According to PBEsol+D3(BJ), BaHfSb2O8 (No. 164) has a lowest zone-center optical phonon frequency (negative if imaginary) of -70.99 1/cm, an average electronic part of the relative permittivity of 3.671, a long-wavelength refractive index n∞ averaged over polarisation directions of 1.916 and a birefringence n∥ − n⊥ relative to the optic axis of -0.040.
According to DFT (PBEsol), K2NaLiZn2O4 (No. 8) (lattice fixed to that of Rb2NaLiZn2O4) has a lowest zone-center optical phonon frequency (negative if imaginary) of 56.71 1/cm, an average electronic part of the relative permittivity of 3.538 and a long-wavelength refractive index n∞ averaged over polarisation directions of 1.881.
At the optPBE-vdW level, SrAu2Si2 (I4/mmm) (on the lattice of LaAu2Si2) shows a lowest zone-center optical phonon frequency (negative if imaginary) of 47.02 1/cm.
According to DFT (r2SCAN), Ti2Se3 (R-3c) has a lowest zone-center optical phonon frequency (negative if imaginary) of 86.04 1/cm.
At the hybrid DFT (HSE06) level, Cs2Na3LiAsP (No. 6) shows a lowest zone-center optical phonon frequency (negative if imaginary) of 37.04 1/cm.
According to hybrid DFT (HSE06), InAl3AsSb3 (No. 8) has a lowest zone-center optical phonon frequency (negative if imaginary) of 43.78 1/cm.
At the DFT (PBEsol) level, Pd2B (No. 58) (-2.4% (100) biaxial strain) shows a lowest zone-center optical phonon frequency (negative if imaginary) of 95.64 1/cm.
At the PET-MAD-S 1.6 (machine-learned potential) level, Hg4SSeTe2 (No. 156) shows a lowest zone-center optical phonon frequency (negative if imaginary) of 14.68 1/cm.